First-principles data

* cubic LaFeO3: LDA (remark: doubtful: it includes the strain energy of another functional's geometry) energy relative to the P4/mbm structure -28.98 meV/atom